With GGA-PBE, we obtain for monoclinic TaNO (C2/m, #12) a CBM effective mass of 1.13 m_e.

Calculations on InGa2AlO6 (R3) (-4.5% biaxial strain in the (0001) plane) with GGA-PBEsol yield a CBM effective mass of 0.27 m_e.

Calculations on monoclinic Y2SiGeO7 (Cm, #8) (-1% uniaxial strain along [010]) with r²SCAN yield a CBM effective mass of 0.49 m_e.

Calculations on anti-Ruddlesden-Popper Ca4Sb2O (I4/mmm) with GLLB-SC yield a CBM effective mass of 0.26 m_e.